First-principles data

Within dielectric-dependent range-separated hybrid r2SCAN, an adatom of Au on free-standing monolayer SnO (remark: the defect holds the carrier little better than the perfect sheet does; such values missed their lab check) is found to have a (1+/2+) level relative to the valence band maximum of 0.22 eV, a (1+/2+) level's depth below the conduction band minimum of 5.40 eV, an absolute (+2/+1) transition level (vacuum level = 0) of -6.83 eV, a (2-/1-) level relative to the valence band maximum of 5.25 eV, a (2-/1-) level's depth below the conduction band minimum of 0.37 eV and an absolute (-1/-2) transition level (vacuum level = 0) of -1.81 eV.
Within rev-vdW-DF2, adsorbed CH3C(CH3)N on silicon-terminated MoSi2(10-11) (hexagonal polymorph) (remark: this method missed its lab check) is found to have a formation energy taking CH4(g), NH3(g) and H2(g) as reference states of 1.49 eV.
gaseous Al(CH2SiMe3)Cl2⁺ (doublet, rearranged, cation of: dichloro(trimethylsilylmethyl)aluminium) was studied in ωB97X-D3(BJ), where its zero-point vibrational energy (ZPVE) equals 3.826 eV.
the gas-phase reaction CH3CH(CH3)NCH2 → CH3CHNCH2 + CH3 was studied in ωB97M(2)//PBE0-D3(BJ) (remark: not checked against measurements), where its reaction enthalpy at 298 K equals 324.4 kJ/mol.
Within optB88-vdW//rev-vdW-DF2, the surface reaction CH2CHNH2_ads → CHCHNH2_ads + H_ads on NiAl(110), Al/Ni termination (remark: the same calculation in rev-vdW-DF2 missed its lab check) is found to have a reaction barrier measured from the adsorbed reactant of 0.79 eV and a saddle-point energy with respect to the gaseous reactant of -0.02 eV.
Within PBE0-D3(BJ)/SMD//B3LYP-D4, the Si–N bond-breaking reaction between OH⁻ and a cluster mimicking silicon nitride (Si(NH2)2(OH)-N(SiH3)2) under aqueous conditions (3 additional explicit water molecules, 1 M etchant, associative pathway, not the lowest path found) (remark: this method missed its lab check; ωB97M-V's Si-N barriers are far below those from measured etch rates) is found to have a Gibbs free energy barrier at 25 °C (largest rise from the reactants or any preceding minimum) of 64.7 kJ/mol.
Within DFT (r2SCAN), an O atom (bonded to 4 Zn; 3.08 Å from the defect) at interstitial H (charge -1; as a hydroxyl; nearest metals Zn at 2.4 Å, Zn at 2.7 Å, In at 2.7 Å, In at 2.7 Å and In at 2.8 Å) in non-crystalline In–Ga–Zn oxide with [In]:[Ga]:[Zn] = 1:3:6 (remark: not checked against measurements; a learned potential made the glass; metals trap two of the electrons, and in HSE06 such forms are almost never as stable as charge +1; includes a lasting rearrangement of the glass; without the cell's charged background, about 0.2 eV higher per unit of positive charge; with the core hole its sign may differ) is found to have a ΔEB(O 1s, initial state) with respect to the pristine-film O average of 0.43 eV and an initial-state oxygen 1s core-electron binding energy minus that of the same atom without the defect of 0.39 eV.
AlMe2Cl adsorbed on bare θ-TaN(0001), ending in Ta (coverage 1.12 × 10¹⁴ cm⁻², molecular state) was studied in r2SCAN+rVV10 in VASP (remark: this method missed its lab check; counts from the monomer, though the vapour can be largely dimers; the surface is metastable, as it has a lower form; at best metastable, as a reacted form is lower in r2SCAN+rVV10), where its electronic adsorption energy ΔE_ads, exothermic negative equals -2.67 eV.
wurtzite GaN with Ca on 8.33% of the cation sites and Hf on 8.33% of the cation sites ((0001) film at +2% biaxial strain, one quasi-random Ga40Ca4Hf4N48 cell) was studied in r2SCAN+rVV10, where its mean qB(Ga) equals 1.64 e, its mean qB(Ca) equals 1.47 e, its mean qB(Hf) equals 2.36 e and its mean qB(N) equals -1.69 e.
Within r2SCAN + a Boltzmann size-effect model, Ta3B2 (space group P4/mbm) ((111) top surface, current in that plane and perpendicular to [10-1], single crystal with fully diffuse surfaces) (remark: not checked against measurements; its bulk resistivity comes from a calculation that missed its lab check) is found to have a thin-film resistivity at 295 K and 5 nm thickness of 28.0 uOhm cm, a thin-film resistivity at 295 K and 10 nm thickness of 19.6 uOhm cm and a thin-film resistivity at 295 K and 20 nm thickness of 15.0 uOhm cm.
Within unimolecular rate theory on ωB97M(2)//PBE0-D3(BJ), gaseous HfCpCl3 (10 Pa in 100 Pa of N2) (remark: the same calculation in ωB97M-V missed its lab check on main-group rates) is found to have a lg(k_upper / s⁻¹) at 100 °C, one-step unimolecular decomposition, sum over channels of -42.2, a lg(k_upper / s⁻¹) at 200 °C, one-step unimolecular decomposition, sum over channels of -28.9, a lg(k_upper / s⁻¹) at 300 °C, one-step unimolecular decomposition, sum over channels of -20.3, a lg(k_upper / s⁻¹) at 400 °C, one-step unimolecular decomposition, sum over channels of -14.2 and a temperature at which the maximum estimate of the total one-step unimolecular dissociation rate reaches 0.01 s⁻¹ of 775 °C.
A Zn atom (neighbours O at 1.93, 1.94 and 2.04 Å; H at 1.64 Å; nearest metal In at 2.75 Å; 1.64 Å from the defect) at an O vacancy holding one H (charge -1; as H on metal; the missing O was bonded to 3 In and 1 Zn; nearest metals In at 1.9 Å, Zn at 2.3 Å, In at 2.3 Å, In at 2.5 Å and In at 3.7 Å) in non-crystalline In–Ga–Zn oxide with [In]:[Ga]:[Zn] = 5:1:3 was studied in LAK on r2SCAN geometries (remark: such values missed their lab check; a learned potential made the glass; it may ionize in a larger cell; metals trap two of the electrons, and in HSE06 such forms are almost never as stable as charge +1), where its C_Q(⁶⁷Zn) equals 15.9 MHz and its asymmetry ηQ of the quadrupole coupling tensor equals 0.41.
Within transition-state theory on rev-vdW-DF2//r2SCAN+rVV10, the reaction Hhfac → C5HO2F6* + H* (Hhfac = hexafluoroacetylacetone (enol)) on amorphous Si3N4 with 4.3×10¹⁴ cm⁻² NH2 and 4.3×10¹⁴ cm⁻² NH (1.16 nm² supercell, gas pressure 10 Pa) (remark: this method missed its lab check on sticking probabilities; its edge-sharing tetrahedra may be unusually reactive; no saddle was found; one patch of a glass that a learned potential made; the product can fall back, so it assumes a further step that takes 1 s; the slab has a lower form) is found to have a lg(r_net / s⁻¹) per site, competing pathways excluded, T = 150 °C of 0.1, a lg(r_net / s⁻¹) per site, competing pathways excluded, T = 250 °C of -2.6, a lg(r_net / s⁻¹) per site, competing pathways excluded, T = 350 °C of -4.4 and a lg(r_net / s⁻¹) per site, competing pathways excluded, T = 450 °C of -5.7.
An In atom (bonded to 5 O; to 6 O without the defect; 2.68 Å from the defect) at an O vacancy (charge +2; the missing O was bonded to 2 In, 1 Ga and 1 Zn; nearest metals Ga at 2.1 Å, In at 2.2 Å, In at 2.7 Å, Zn at 2.9 Å and Ga at 3.1 Å) in InGaZnO4 in a low-density amorphous state at 4.75 g/cm³ was studied in LAK on r2SCAN geometries (remark: such values missed their lab check, which had only other elements; a learned potential made the glass; includes a lasting rearrangement of the glass), where its nuclear quadrupole interaction constant C_Q(¹¹⁵In) equals 335 MHz.
Within r2SCAN-D4//ωB97X-D3(BJ), ion-pair production in the gas phase (e + GeCl2Br2 → GeCl2Br⁺ + Br⁻ + e) (remark: not checked against measurements) is found to have a reaction threshold energy from thermochemistry at 0 K of 8.20 eV.
the reaction Si3H8* → SiH3SiH2SiH2* + H* on Si-terminated ZrSi2(021) (axes c < a < b) was studied in RPBE//rev-vdW-DF2 (remark: a pose with a barely broken bond is lower; the reactant is unbound in this method, so this means little), where its reaction barrier measured from the adsorbed reactant equals 0.24 eV.
the aqueous oxidation of the Si-H bond of Si(SiH3)3-H (a cluster model of silicon) by H2O2 with NH3 (3 further explicit waters, etchant at 1 mol/L, its parts already together, multistep oxidation) was studied in r2SCAN-D4/SMD//B3LYP-D4 (remark: this method missed its lab check; the change with temperature is unreliable), where its log10 of the Eyring rate constant per bond (s⁻¹) at 80 °C and 1 M preassociated etchant equals 0.0.
the reaction Al(acac)(CH3)* → Al(CH3)* + acac* on Al-terminated RuAl(100) (acac: acetylacetonate) was studied in optB88-vdW//rev-vdW-DF2 (remark: this method puts whole depositions too far uphill), where its ΔE_rxn (species adsorbed separately) equals 2.04 eV.
Within DFT (r2SCAN), Ru(hcp)(0001) / a-Ta3SiN2, about 10 Å, melt-quenched / Ru(hcp)(0001) (mean across 3 small structures, listed from the bottom, parallel close-packed rows) (remark: this method missed its lab check; a learned potential made the glass) is found to have a rigid work of separation at the weakest rigid cut of 4.39 J/m² and a work of separation after relaxation at the weakest rigid cleavage plane of 3.02 J/m².
EtOH adsorbed on bare monoclinic HfO2(001) (coverage 0.95 × 10¹⁴ cm⁻², molecular state) was studied in r2SCAN+rVV10 (remark: the surface is metastable, as it has a lower form; at best metastable, as a reacted form is lower in r2SCAN+rVV10), where its distortion energy of the surface on adsorption equals 0.29 eV, its adsorbate contribution to the deformation energy equals 0.11 eV, its interaction energy of the deformed adsorbate and surface equals -2.27 eV and its nonlocal dispersion contribution to the adsorption energy equals -0.30 eV.
Within HSE06 on r2SCAN geometries, an O atom (bonded to 2 In and 1 Ga at 1.93 to 2.16 Å) in amorphous ternary oxide containing indium and gallium in a mole ratio of 3 to 1 (undefected host, quenched structure no. 4) (remark: such values missed their lab check; a learned potential made the glass) is found to have a nuclear quadrupole coupling constant C_Q of ¹⁷O of 3.65 MHz.
An O atom (bonded to 2 Zr at 2.04 to 2.08 Å and 1 Hf at 2.15 Å; 1.9 Å into the orthorhombic Hf0.5Zr0.5O2 from the interface) in a stack of orthorhombic Hf0.5Zr0.5O2(100) on amorphous SiO2 was studied in hybrid DFT (HSE06) (remark: one small model of the interface; the alloy is an ordered stand-in), where its O IAO charge (ground state) equals -0.77 e.
Within scalar-relativistic r2SCAN, an isolated neutral Mo–Cd atom pair (ΔE = E_pair − ΣE_atom, lowest electronic state identified) (remark: not checked against measurements) is found to have an interaction energy at a separation of 0.35 Å of 8080.4 eV, an interaction energy at a separation of 0.4 Å of 5550.1 eV, an interaction energy at a separation of 0.45 Å of 3947.1 eV, an interaction energy at a separation of 0.5 Å of 2907.5 eV, an interaction energy at a separation of 0.6 Å of 1671.6 eV and an interaction energy at a separation of 0.7 Å of 982.5 eV.
Within HSE06 on r2SCAN+rVV10 geometries, Pca2₁ Hf0.5Zr0.5O2 with 6.25% Sc on cation sites, compensated by vacancies on 1.56% of O sites ((001) film, -1% biaxial strain, Hf15Zr15Sc2O63 SQS cell, homogeneous polarization switching via the tetragonal phase) is found to have a calculated band-gap energy (at the transition state) of 5.50 eV.